* Ti4Ta2C5 in C2/m, monoclinic: r2SCAN G 171 GPa, Young's modulus (Y) 411 GPa
* In4Sb3P in Pmm2: r²SCAN+rVV10, with independent particles k (film, λ = 193 nm) 2.17, real part of the film's complex refractive index at 193 nm 0.87
* CaFe2O4-type BaDy2O4: r2SCAN heat of formation -3.61 eV/atom
* AgNi2PdO4 in C2/m, monoclinic, double counting: following, bands: r2scan, kelvin: 600: r²SCAN+DMFT at 600 K, paramagnetic, with an assumed rate for phonons DMFT resistivity at 600 K 123 μΩ cm